Computed values

Compound & Space group & System & Method & Remark & As off-centering distance d$_{off}$ [Å] \\
\hline
hexagonal GaN & - & As incorporated on the N sublattice, q = +1, 1 unpaired spin & r2SCAN & rough, as its electronic state depends on the k-points & 0.06 \\
α-Al$_2$O$_3$ & - & As incorporated on the Al sublattice, neutral charge state & r2SCAN & - & 0.11 \\
α-Ga$_2$O$_3$ & R$\bar{3}$c, rhombohedral & As incorporated on the Ga sublattice, charge state +2 & r2SCAN & - & 0.14 \\